Calculated properties

We ran HSE on FIPd (Pca2$_{1}$, no. 29) and found that its calculated E$_{g}$ is 1.23 eV.